Computed values

* amorphous In-Ga-Zn oxide (In:Ga:Zn = 4:1:1), O atom (bonded to 2 In and 2 Zn; 2.89 Å from the defect) at an O vacancy holding one H (charge +1; as H on metal; the missing O was bonded to 3 In and 1 Ga; nearest metals In at 2.2 Å, In at 2.3 Å, Zn at 2.8 Å, In at 2.8 Å and Ga at 3.3 Å): LAK on r2SCAN geometries (remark: such values missed their lab check; a learned potential made the glass) NQCC C_Q for ¹⁷O 1.32 MHz
* non-crystalline In-Ga oxide of metal composition In:Ga = 3:1, O atom (bonded to 3 In at 2.08 to 2.13 Å), defect-free, melt-quenched sample 2: HSE06 on r2SCAN geometries (remark: such values missed their lab check; a learned potential made the glass) NQCC C_Q for ¹⁷O 5.19 MHz
* amorphous InGaZnO$_{4}$ with a low mass density of 5.24 g cm⁻³, O atom (bonded to 1 In, 2 Ga and 1 Zn; 3.89 Å from the defect) at interstitial H (charge +1; as a hydroxyl; nearest metals Ga at 2.4 Å, Zn at 2.5 Å, In at 2.9 Å, Zn at 2.9 Å and Zn at 3.0 Å): DFT (r2SCAN) (remark: such values missed their lab check; a learned potential made the glass; includes a lasting rearrangement of the glass; the sign means little, as η is near 1) NQCC C_Q for ¹⁷O -2.61 MHz, quadrupole asymmetry parameter η 0.93
* amorphous In-Ga-Zn oxide (In:Ga:Zn = 1:3:2), O atom (bonded to 2 Ga and 1 Zn; 2.94 Å from the defect) at an O vacancy holding one H (charge -1; as H on metal; the missing O was bonded to 2 Ga and 1 Zn; nearest metals Zn at 1.2 Å, Ga at 1.8 Å, Ga at 2.2 Å, Zn at 3.1 Å and Zn at 3.6 Å): LAK on r2SCAN geometries (remark: such values missed their lab check; a learned potential made the glass; metals trap two of the electrons, and in HSE06 such forms are almost never as stable as charge +1; includes a lasting rearrangement of the glass) NQCC C_Q for ¹⁷O 4.14 MHz